Calculated properties

We ran QSGW with the vertex on SiS2 (space group Ibam, no. 72) and found that its Eg (QSGW with vertex corrections) is 5.80 eV and its vertex-corrected QSGW direct band gap is 6.28 eV.